Computed values

the transition state in the aqueous cleavage of the Ge-Ge bond of GeH2(GeH3)-GeH3 (a cluster model of germanium) by water, 1 further explicit water, in pure water, direct path with no adduct; at this point: Ge-O forms, Ge-Ge breaks and H transfer | ωB97M-V/SMD//B3LYP-D4 | WBI(Ge–Ge_leaving): 0.39 | IAO net charge q(Ge) of the central atom: 0.54 e | intrinsic atomic orbital (IAO) charge of the departing germanium: -0.24 e | Ge-O Wiberg bond order (forming bond): 0.45
first intermediate in the aqueous cleavage of the Ge-Ge bond of Ge(GeH3)(OH)2-GeH3 (a cluster model of germanium) by HF2⁻, 6 further explicit waters, etchant at 1 mol/L, associative path; at this point: adduct | ωB97M-V/SMD//B3LYP-D4 | WBI(Ge–Ge_leaving): 0.94 | IAO net charge q(Ge) of the central atom: 0.91 e | intrinsic atomic orbital (IAO) charge of the departing germanium: 0.28 e | Wiberg bond index of the newly formed Ge–F bond: 0.24
first transition state in the aqueous cleavage of the Ge-Ge bond of GeH(GeH3)(OH)-GeH3 (a cluster model of germanium) by water (helped by H3PO4), 3 further explicit waters, etchant at 1 mol/L, direct path with no adduct; at this point: Ge-O forms, Ge-Ge breaks and H transfer | ωB97M-V/SMD//B3LYP-D4 | WBI(Ge–Ge_leaving): 0.13 | IAO net charge q(Ge) of the central atom: 0.97 e | intrinsic atomic orbital (IAO) charge of the departing germanium: -0.39 e | Ge-O Wiberg bond order (forming bond): 0.70
the first intermediate in the aqueous cleavage of the Ge-Ge bond of Ge(OGeH3)2(GeH3)-GeH3 (a cluster model of germanium under its native oxide) by OH⁻, 3 further explicit waters, etchant at 1 mol/L, associative path; at this point: adduct | ωB97M-V/SMD//B3LYP-D4 | WBI(Ge–Ge_leaving): 0.91 | IAO net charge q(Ge) of the central atom: 0.92 e | intrinsic atomic orbital (IAO) charge of the departing germanium: 0.22 e